Simulation summary

formula  system  theory  remark  bond dissociation energy at 0 K [eV]
the gas-phase dissociation BCl3(NCMe) → BCl2(NCMe) + Cl  NCMe: acetonitrile  r2SCAN-D4//ωB97X-D3(BJ)  not checked against measurements  3.42
gas-phase dissociation Ti(tBu)Cl3 → TiCl3 + tBu  -  PBE0-D3(BJ)//ωB97X-D3(BJ)  not checked against measurements  1.86
removal of one fluorine atom from an isolated FeF₂(CO)₄ molecule to leave FeF(CO)₄  -  r2SCAN-D4//ωB97X-D3(BJ)  not checked against measurements; the double hybrid and the other functionals disagree; a ground state's spin is unsure  3.30
gas-phase dissociation SiMe2Cl2 → SiMe2Cl + Cl  -  CCSD(T)//ωB97X-D3(BJ)  not checked against measurements  4.93
removal of one oxygen atom from an isolated HfOI molecule to leave HfI  -  ωB97M-V//ωB97X-D3(BJ)  not checked against measurements  7.47
the gas-phase dissociation Mo(CO)4(SMe2) → Mo(CO)4 + Me2S  -  r2SCAN-D4//ωB97X-D3(BJ)  not checked against measurements  1.45
removal of one oxygen atom from an isolated B(O)H molecule to leave BH  -  PBE0-D3(BJ)//ωB97X-D3(BJ)  not checked against measurements  9.61
gas-phase dissociation PH2(SiMe3) → PH(SiMe3) + H  -  PBE0-D3(BJ)//ωB97X-D3(BJ)  not checked against measurements  3.35
the gas-phase dissociation GeBr2I → GeBrI + Br  -  PBE0-D3(BJ)//ωB97X-D3(BJ)  not checked against measurements  1.71
gas-phase dissociation AlMe3(PMe3) → AlMe3 + PMe3  -  r2SCAN-D4//ωB97X-D3(BJ)  not checked against measurements  0.97
the gas-phase dissociation IrCp(CO) → IrCp + CO  -  ωB97M-V//ωB97X-D3(BJ)  not checked against measurements; far from the other functionals; a ground state's spin is unsure  2.75
loss of OH from SnH₂(OH) to give SnH₂ in the gas phase  -  B2GP-PLYP-D3(BJ)//ωB97X-D3(BJ)  not checked against measurements  2.71
gas-phase dissociation Ga(SiMe3)Cl2 → GaCl2 + SiMe3  -  r2SCAN-D4//ωB97X-D3(BJ)  not checked against measurements  2.96
removal of one fluorine atom from an isolated GeF(NH₂)₃ molecule to leave Ge(NH₂)₃  -  B2GP-PLYP-D3(BJ)//ωB97X-D3(BJ)  not checked against measurements  5.61
gas-phase dissociation SiH3(NHtBu) → SiH3 + NHtBu  -  B2GP-PLYP-D3(BJ)//ωB97X-D3(BJ)  not checked against measurements  4.09
loss of NH₂ from TiCl(NH₂)₂ to give TiCl(NH₂) in the gas phase  -  CCSD(T)//ωB97X-D3(BJ)  not checked against measurements  4.19
removal of one oxygen atom from an isolated TeO₂F molecule to leave TeOF  -  r2SCAN-D4//ωB97X-D3(BJ)  not checked against measurements  2.67
the gas-phase dissociation InMe3(OH2) → InMe3 + H2O  -  CCSD(T)//ωB97X-D3(BJ)  not checked against measurements  0.39
the gas-phase dissociation MoO2Cl2 → MoO2Cl + Cl  -  ωB97M-V//ωB97X-D3(BJ)  not checked against measurements  4.10
removal of one iodine atom from an isolated InFI molecule to leave InF  -  CCSD(T)//ωB97X-D3(BJ)  not checked against measurements  0.62
loss of C₂H₄ from GeH₂(C₂H₄) to give GeH₂ in the gas phase  -  r2SCAN-D4//ωB97X-D3(BJ)  not checked against measurements  1.01
gas-phase dissociation Ga(allyl)Me2 → Ga(allyl)Me + CH3  -  ωB97M-V//ωB97X-D3(BJ)  not checked against measurements  3.19
gas-phase dissociation Si(OMe)3(OiPr) → Si(OMe)3 + OiPr  -  B2GP-PLYP-D3(BJ)//ωB97X-D3(BJ)  not checked against measurements  5.42
gas-phase dissociation PH(iPr) → P(iPr) + H  -  B2GP-PLYP-D3(BJ)//ωB97X-D3(BJ)  not checked against measurements  3.15